Formula  System  Functional  Remark  Net Ir growth per cycle (100 °C) [atoms/nm²]  Net Ir growth per cycle (200 °C) [atoms/nm²]  Net Ir growth per cycle (300 °C) [atoms/nm²]  Net Ir growth per cycle (400 °C) [atoms/nm²]
thermal atomic layer deposition of Ir by sequential exposure of Ir(100) to (η⁵-C₅H₅)Ir(C₂H₄)₂ and NH3  doses: 10 Pa for 2 s then 100 Pa for 10 s, with 5 s purges  a mean-field microkinetic model on RPBE//rev-vdW-DF2 (worse than guessing on published processes)  this model missed its lab check; the model has no sink for the precursor's carbon, so any that stays limits growth; no growth of Ir; that may be false, as this functional puts deposition too far uphill  0.00  0.00  0.00  0.00